Simulation summary

TaNbSe5 (space group P2/m) was studied in r²SCAN (remark: doubtful: it includes the strain energy of another functional's geometry), where its formation energy equals -0.55 eV per atom. Sc4Zr3O12 (space group R-3) was studied in optB88-vdW (remark: doubtful: it includes the strain energy of another functional's geometry), where its formation energy equals -3.77 eV per atom. Ruddlesden–Popper Li2SrNb2O7 (space group Cmcm) was studied in MACE-MPA-0+D3(BJ) (machine-learned potential), where its formation energy equals -2.82 eV per atom. fluorite-type PtSn2 was studied in PET-OMAD-S (machine-learned potential), where its formation energy equals -0.48 eV per atom. Within PBE+D3(BJ), Hg3Mg3Se4S2 (space group Cm) (remark: doubtful: it includes the strain energy of another functional's geometry) is found to have a formation energy of -0.72 eV per atom. Within PBE, CuAlSnO4 (space group Imma) is found to have a formation energy of -1.58 eV per atom. Within PBEsol, InBNSb (space group P3m1) is found to have a formation energy of 0.11 eV per atom. Within revPBE, RhPd (space group P4/mmm) (remark: doubtful: it includes the strain energy of another functional's geometry) is found to have a formation energy of 0.15 eV per atom. CdSn5O6 (space group Pmm2) was studied in r2SCAN+rVV10 (remark: doubtful: it includes the strain energy of another functional's geometry), where its formation energy equals -1.37 eV per atom. A nanosheet of ordered MoS0.25Te1.75 (space group Pm) (number of layers: 1) was studied in PBE+D3(BJ), where its formation energy equals -0.24 eV per atom. Within PBEsol, PtNi3Si4 (space group Pm) is found to have a formation energy of -0.62 eV per atom. ordered Ta0.5Nb0.5MoAs4 (space group P1) was studied in LAK (remark: doubtful: it includes the strain energy of another functional's geometry), where its formation energy equals -0.29 eV per atom. Mg3Sn (space group P6_3/mmc) was studied in PBEsol, where its formation energy equals -0.14 eV per atom. Within WC, ordered Li2Hf0.5Zr0.5O3 (space group C2) (remark: doubtful: it includes the strain energy of another functional's geometry) is found to have a formation energy of -2.82 eV per atom. NbSSe (space group P-3m1) was studied in PBE+D3(BJ), where its formation energy equals -1.00 eV per atom. A nanosheet of CuSn3O4 (space group I4mm) (number of layers: 1) was studied in rev-vdW-DF2, where its formation energy equals -1.13 eV per atom.